* Si₆GeC₅ [Cm]: GFN1-xTB (tight binding) ΔH_mix relative to SiGe (Imm2) and SiC (Imm2) 91.30 meV atom⁻¹